Calculated properties

compound, symmetry, system, theory, remark, upper limit of the stable charge-state range [e]
In₃AlAs₄, P4̄3m, "Pt substituting for Al, chemically ordered alloy", DFT-HSE06, a charge may not be stable, 2